{"compound": "SrPdAuSn2", "space_group": "P4/nmm", "system": "(100) face, 4.7 Å thick film", "method": "PET-MAD-S 1.6 (machine-learned potential)", "surface energy [J/m²]": 0.70}